First-principles data

PBEsol on r²SCAN+rVV10 geometries run on short-circuited metal-insulator-metal stack (metal: Pt(111), insulator: wurtzite Zn0.67Mg0.33O(0001)), thickness 8 cation planes, cation-ordered alloy (zigzag chains of the less abundant cation), fcc-Pt strained in plane to the ferroelectric, atomically sharp interfaces, monodomain (remark: not checked against measurements; a band edge may be pinned at the Fermi level) finished: electric field in the film perpendicular to the interfaces (positive in the polarisation direction) = 3.1 MV/cm
ωB97M-V//PBE0-D3(BJ) in PySCF run on gas-phase reaction In(NMe2)2(OH) → In(NMe2)2 + OH (remark: not checked against measurements) finished: enthalpy of bond dissociation at 298 K = 360.4 kJ mol⁻¹
LDA run on P42/nmc tetragonal HfO2, Sr on 6.25% of cation sites, compensating O vacancies on 3.12% of O sites, 0 GPa, Hf30Sr2O62 quasirandom supercell, single configuration (remark: the same calculation in r2SCAN+rVV10 missed its lab check; the tetragonal cell is distorted, and is tetragonal only on average; linear only in small fields) finished: average clamped static dielectric constant = 35.3, lowest principal static κ at fixed strain = 26.9, ε_2^S (static, ε_1^S ≤ ε_2^S ≤ ε_3^S, principal values) = 32.5, largest principal low-frequency dielectric constant, clamped (fixed strain) = 46.5
a collision-limit estimate on ωB97M-V//PBE0-D3(BJ) run on gas-phase reaction SeCl2 → SeCl + Cl (remark: not checked against measurements) finished: common logarithm of an upper bound on the high-pressure-limit rate constant in s⁻¹ at 200 °C = -10.8, common logarithm of an upper bound on the high-pressure-limit rate constant in s⁻¹ at 300 °C = -6.2, common logarithm of an upper bound on the high-pressure-limit rate constant in s⁻¹ at 400 °C = -2.9
HSE06 (partly with r²SCAN force constants) + T-matrix and Boltzmann transport run on α-Al2O3 [R-3c, #167], nickel interstitial defect, q = +2, S = 2/2, n_def = 1×10²⁰ cm⁻³, without phonon–carrier scattering, orientational average (remark: the same calculation in r2SCAN missed its lab check on dopants that give free carriers; the defect's scattering is probably a little low; leaves out scattering by the defect's spin or reorientation) finished: κ_L (300 K, massless defect, IFC perturbation only) = 30.8 W/m·K
r²SCAN+rVV10 run on hydrogen-passivated germanium (110) surface outside the reaction site, reaction SnCl4(g) → SnCl3* + Cl* (dissociative adsorption) at two bonded surface atoms (bare Ge and bare Ge), lateral cell area of 1.36 nm² finished: zero-point vibrational energy (ZPVE) correction to the reaction energy of the product relative to the separated reactants = 0.03 eV
PBEsol run on wurtzite Al0.67Sc0.33N with Ca on 2.08% of the cation sites and O on 2.08% of the anion sites, fully relaxed, one Al31Sc16CaN47O SQS, uniform switching through the layered hexagonal (P6_3/mmc) structure (remark: not checked against measurements) finished: ferroelectric switching energy barrier = 57.3 meV per formula unit, energy difference between the reversed and initial states at fixed dopant positions = 6.3 meV per formula unit, half the switched polarization along c = 104.8 μC/cm2
RPBE//r²SCAN+rVV10 run on hydroxylated monoclinic HfO2(001), with 7.6 bridging OH per nm², after replacing 7.6 OH per nm² by Br, reaction OH(surface) + HBr(g) → Br(surface) + H2O(g), 1.05 nm² cell (remark: not checked against measurements) finished: mean reaction energy between zero coverage and this coverage = 0.36 eV, mean energy change of the reaction on going from 5.7 nm⁻² to this coverage = 1.08 eV
r²SCAN on HSE06 geometries run on low quartz (SiO2), arsenic substituting for silicon neighboring fluorine substituting for oxygen, charge -1, spin 1/2, about C1 symmetry, nucleus: O with 2 Si at 1.61 Å, 3.53 Å from the atom with the most spin (remark: this charge is never the stable one; in a test radical the isotropic part was over 25% off the all-electron value) finished: a_iso(¹⁷O) = -5.69 MHz, axial component of the ¹⁷O hyperfine tensor, (A∥ − A_iso)/2 = -1.30 MHz
r²SCAN+rVV10 run on tetragonal (P42/nmc) HfO2 with Si on 6.25% of the cation sites, clamped to the polar phase's (111) plane at +2% biaxial strain, in its own lowest orientation, one quasi-random Hf30Si2O64 cell (remark: the tetragonal cell is distorted, and is tetragonal only on average) finished: average effective coordination number of Si = 4.0, average bond length of Si = 1.666 Å, average effective coordination number of Hf = 6.4, average bond length of Hf = 2.122 Å, average effective coordination number of O = 3.0, average bond length of O = 2.064 Å
LC-ωPBE-D3(BJ)/SMD//B3LYP-D4 run on Si–H bond cleavage in the silicon cluster model Si(SiH3)2F-H by OH⁻ in aqueous solution, plus 3 explicit H2O, etchant conc. 1 M, proceeding associatively (remark: this method missed its lab check; the change with temperature is unreliable) finished: common logarithm of the transition-state theory (TST) rate per bond per second in 1 molar etchant at 80 °C = 5.1
HSE06 run on wurtzite ZnO [P63mc], N on O's site next to a vacancy of O, charge 0, spin 1/2, about Cs symmetry, nucleus: O with 4 Zn at 1.97 to 1.99 Å, 3.78 Å from the atom with the most spin (remark: this charge is never the stable one) finished: smallest-magnitude principal value of the ¹⁷O hyperfine tensor = -16.3 MHz, principal component of A(¹⁷O) with the second-largest magnitude = -16.3 MHz, largest-magnitude principal value of the ¹⁷O hyperfine tensor = -28.8 MHz, core spin-polarisation contribution to A_iso(¹⁷O) = 3.11 MHz
PBEsol ΔSCF on HSE06 geometries run on HfO2/SiO2/Si(001), Si atom (bonded to 4 O at 1.60 to 1.64 Å; 4.5 Å from the defect's centre; 1.8 Å into the amorphous SiO2 from the SiO2/HfO2 interface nearest the channel's upper face) at interstitial H (charge +1; 1.3 Å into the amorphous SiO2 from the Si/SiO2 interface at the channel's upper face) in a stack (remark: atoms' shifts narrowly missed their lab check; one small model of the interface; the frozen core made Si's shifts 12% too large in test molecules) finished: Si 2p binding energy shift with respect to the same atom without the defect = -0.03 eV, initial-state component of the Si 2p CLS vs. the same atom in the defect-free cell = -0.01 eV, Si 2p ΔBE, final-state part (with defect minus without, same atom) = -0.02 eV
r²SCAN+rVV10 run on freestanding ZrO2 membrane with (101) faces and 6 cation layers, derived from the tetragonal P42/nmc polymorph, indexing cell: 3.6 × 3.6 × 5.2 Å, adsorbates: none (remark: not checked against measurements) finished: eff. coordination no., cation layer 1 from the surface, avg. of both faces = 6.0, eff. coordination no., cation layer 2 from the surface, avg. of both faces = 6.9, eff. coordination no., cation layer 3 from the surface, avg. of both faces = 6.8
ωB97M-V//ωB97X-D3(BJ) run on the gas-phase dissociation Ni(CO)2(N2)⁻ → Ni(CO)(N2)⁻ + CO (remark: not checked against measurements; the double hybrid and the other functionals disagree) finished: 0 K dissociation energy = 1.49 eV
DD-RSH-CAM run on HfZrO4 [P-1, #2], arsenic substituting for zirconium, ordered alloy finished: minimum As–O interatomic distance in charge state +1 = 1.79 Å, off-centre displacement of the As atom at charge +1 = 0.25 Å, minimum As–O interatomic distance in charge state -1 = 1.79 Å, off-centre displacement of the As atom at charge -1 = 0.43 Å
r²SCAN + T-matrix and Boltzmann transport run on ZnInGaO4 [R3m, #160], cobalt substituting for indium, ordered structure, neutral charge state, defect concentration 1×10²⁰ cm⁻³ (remark: this method missed its lab check; the real, disordered material conducts heat much less well) finished: avg. phonon-defect scattering rate (ΔM only, f = 0.5 THz) = 0.0036 ns⁻¹, avg. phonon-defect scattering rate (ΔM only, f = 1 THz) = 0.053 ns⁻¹, avg. phonon-defect scattering rate (ΔM only, f = 1.5 THz) = 0.28 ns⁻¹, avg. phonon-defect scattering rate (ΔM only, f = 2 THz) = 0.70 ns⁻¹, avg. phonon-defect scattering rate (ΔM only, f = 3 THz) = 11 ns⁻¹, avg. phonon-defect scattering rate (ΔM only, f = 4 THz) = 14 ns⁻¹
B2GP-PLYP-D3(BJ)//ωB97X-D3(BJ) run on gas-phase dissociative electron attachment e⁻ + RhCp(NMe3) → Rh(NMe3)⁻ + Cp (remark: not checked against measurements) finished: minimum energy thermochemically required for the reaction at 0 K = 3.46 eV
rev-vdW-DF2 run on Ta(110) (clean surface), ordered monolayer of the thiol C10H5F17S (R-SH → RS* + ½ H2, R = 1H,1H,2H,2H-perfluorodecyl), molecular coverage 3.26 nm⁻², 1 per periodic cell (remark: this kind of calculation missed its lab check) finished: ML thickness (top atom of uncoated substrate to top atom of film, leaving out H) = 13.8 Å
r2SCAN run on CaSi2 [R-3m, #166], Ca_Si–V_Si defect complex (remark: not checked against measurements; a lower path may exist; may not be converged with the cell's size; an unusually large prefactor, for which the harmonic approximation is untested) finished: attempt frequency ν* along the c axis (Vineyard) = 16000 THz
RPBE run on Cu self-diffusion along the Σ13 (431)[-111] symmetric tilt grain boundary in fcc Cu (remark: the same calculation in r2SCAN missed its lab check) finished: energy of formation of a Cu vacancy = 0.13 eV, copper self-interstitial formation energy = 0.13 eV
optB88-vdW//rev-vdW-DF2 run on SiCl2/Mo5Si3(110) (Si-terminated) (remark: the same calculation in rev-vdW-DF2 missed its lab check) finished: E_ad (negative = bound) = -2.55 eV, formation energy (gas-phase references: HCl, SiH4, H2) = -2.81 eV
r2SCAN run on Pt2Al3 [P-3m1], Al vacancy, the 2d Al site finished: ΔV_rel, 180-site supercell = -2.7 Å^3, shortest vacancy–Pt distance = 2.63 Å
r²SCAN-D4/SMD//B3LYP-D4 run on Si-C bond breaking by HF in the water-solvated Si(OH)2F-CH3 cluster model of a low-permittivity organosilicate, plus 3 explicit H2O, etchant conc. 1 M, proceeding associatively (remark: this method missed its lab check) finished: Gibbs energy of activation at 25 °C taken as the largest increase from the reactants or any preceding minimum = 133.6 kJ mol⁻¹, common logarithm of the transition-state theory (TST) rate per bond per second in 1 molar etchant at 25 °C = -10.6